Simulation summary

At the LDA level, Mg/Nb co-substituted Pca2₁ HfO₂ (Mg on 3.12% of cation sites, Nb on 6.25% of cation sites) (zero pressure, one Hf₂₉Nb₂MgO₆₄ SQS) shows a direction-averaged clamped-strain static permittivity of 22.0, a clamped static relative permittivity along a (long axis) of 19.8, a clamped static relative permittivity along b of 24.5 and a polar-axis (c) static dielectric constant, strain-clamped of 21.7.
At the r2SCAN+rVV10 level, the reaction F(g) → F(surface) on F-adsorbed Ru(10-10) (θ = 1.1 F/nm², initially adsorbate-free surface) (simulation cell with a 0.92 nm² cross-section parallel to the surface) (remark: this method missed its lab check; r2SCAN+rVV10's magnetism here may be an artefact) shows a mean reaction energy between zero coverage and this coverage of -4.42 eV.
At the rev-vdW-DF2 level, SiHCl₂* on Co/Si-terminated CoSi(100) precovered with 3.4 CH₂CHCH₂/nm² (1.17 nm² of surface per periodic cell) (remark: the layer rearranges into a higher form than its reference, and a lower one may exist) shows a smallest bond length between Cl of the adsorbate and Co of the surface of 2.43 Å, a smallest bond length between Si of the adsorbate and Co of the surface of 2.21 Å, a minimum Si-Si bond length between adsorbate and surface of 2.61 Å, a chlorine–silicon bond length in the adsorbate of 2.21 Å and a silicon–hydrogen bond length in the adsorbate of 1.50 Å.
At the r2SCAN ΔSCF level, the metal atom (of those within 4 Å) whose 1s level changes most at interstitial H (charge +1) in amorphous multicomponent oxide with In, Ga and Zn cations in a mole ratio of 1:3:2 (remark: not checked against measurements; a learned potential made the glass; without the cell's charged background, about 0.2 eV higher per unit of positive charge; some sites include a lasting rearrangement of the glass) shows a Ga 2p BE shift vs. the defect-free film's Ga mean (average of 15 Ga sites) of 0.38 eV, a ΔE_B(Ga 2p) relative to the Ga average in the defect-free film (minimum of 15 Ga sites) of -0.03 eV, a Ga 2p chemical shift with respect to the average Ga 2p binding energy in the defect-free film, highest of 15 sites where that atom is gallium of 0.72 eV, an In 3d BE shift vs. the defect-free film's In mean (average of 5 In sites) of 0.20 eV, a ΔE_B(In 3d) relative to the In average in the defect-free film (minimum of 5 In sites) of -0.09 eV and an In 3d chemical shift with respect to the average In 3d binding energy in the defect-free film, highest of 5 sites where that atom is indium of 0.41 eV.
At the ωB97M-V//ωB97X-D3(BJ) level, the gas-phase protolysis Ru(OH)Cl3 + H2O → Ru(OH)2Cl2 + HCl shows an Eckart κ(T) for the highest transition state at T = 100 °C of 1, an Eckart κ(T) for the highest transition state at T = 200 °C of 1, an Eckart κ(T) for the highest transition state at T = 300 °C of 1 and an Eckart κ(T) for the highest transition state at T = 400 °C of 1.
At the HSE06 (partly with r2SCAN force constants) + T-matrix and Boltzmann transport level, the point defect Asᵢ in AlN (aluminum nitride) (charge state 0, 1 unpaired electron, defect density 1e20 cm⁻³, isotropic average) (remark: the same calculation in r2SCAN missed its lab check; leaves out scattering by the defect's spin or reorientation) shows a lattice thermal conductivity reduction at room temperature of 71 % and a defect contribution to the thermal resistivity at room temperature of 7.0 m K/kW.
According to PBEsol on rescaled r2SCAN geometries (VASP), oxygen replacing germanium at the intrinsic stacking fault on the (111) plane in Ge (germanium) (Fd-3m, no. 227) (charge state 0, relative to its bulk site) (remark: not checked against measurements) has a site energy at 0.4 Å from the fault center (hexagonal stacking) of -0.162 eV and a site energy at 2.9 Å from the fault center (hexagonal stacking) of -0.049 eV.
At the harmonic transition-state theory on rev-vdW-DF2 level, *Al(CH₃)₃Cl → *Al(CH₃)₃ + *Cl over Ni(111) (remark: this method missed its lab check on barriers; further bonds break past the saddle) shows a log10 of the reverse reaction rate per site in s⁻¹ at unit coverages and 300 °C of 9.8.